Simulation summary

According to r2SCAN linear response, PtFe3 (R-3m, #166) (transition: Curie) has a mean-field Curie temperature by linear response of 2014 K, a Curie-Weiss temperature by linear response of 2014 K and a magnon bandwidth by linear response of 677 meV.